Simulation summary

With HSE, we obtain for Ga-site Mg in gallium mononitride (charge 0, spin 1/2, about C1 symmetry, nucleus: Ga with 4 N at 1.91 to 1.96 Å, 1.91 Å from the atom with the most spin, mean of 2 alike, the higher in isotropic coupling's size of 2 such) (remark: may not be the lowest state of this charge; the cell is far too small for this state) a ⁶⁹Ga quadrupole coupling constant of -11.1 MHz, a nuclear quadrupole coupling asymmetry η of 0.15, a local spin population from Voronoi analysis of -0.002 electrons, a s contribution to the site's PAW-sphere spin magnetisation of -0.002 electrons, an atomic p spin population ρ_p (PAW sphere) of -0.001 electrons and a N_d↑ − N_d↓ in the atom's PAW sphere of 0.003 electrons.